Computed values

Crystal, Space group, Theory, Magnetization M [μ_B/atom]
FeSb2O4, P42/mbc, r2SCAN+U, 0.00
Mn₄NF₅, Cmmm, r2SCAN+U, 0.00
Nb3W17, R3m, r²SCAN, 0.00
YMgFe3Co, R3m, r²SCAN, 1.36